DFT results

Task: estimate the PBEsol+DMFT result for TiNb2Sn (Ama2).
Answer: highest long-lived on-site d-electron moment in the paramagnetic (PM) phase 0.306 Bohr magnetons, maximum instantaneous local moment of a d shell 1.768 Bohr magnetons and mass enhancement factor 1.202

Task: estimate the HISS result for Au3SnBiSb (Cmcm) (remark: doubtful: this method may have relaxed the cell to another structure than the given one).
Answer: volume 24.1 Å^3/atom

Q: What does DD-r2SCANH+SOC give for Y2Se3 (R-3c)?
A: The theoretical E_g^dir is 3.411 eV.

Task: estimate the DFT (PBEsol) result for CsCdP (P4/nmm).
Answer: volume 28.7 Å^3/atom

Q: What does r2SCAN+D3(BJ)-ATM give for YTiNbIr2 (I-4m2)?
A: The formation energy from the elements is -0.79 eV atom⁻¹.

Q: What does r2SCAN meta-GGA give for LaLuCu2O2Te2 (P4mm)?
A: The lowest ω_opt(Γ) (< 0 if imaginary) is 36.59 1/cm.

Task: estimate the PET-OMat-S+D3(BJ) (machine-learned potential) result for In3GaP2Sb2 (Cm).
Answer: bulk elastic modulus 53 GPa

Task: estimate the GW (G0W0@HSE06) result for Sn2PtS4Se2 (C2/m) (under biaxial strain of +1% in the (100) plane).
Answer: theoretical E_g^dir 2.115 eV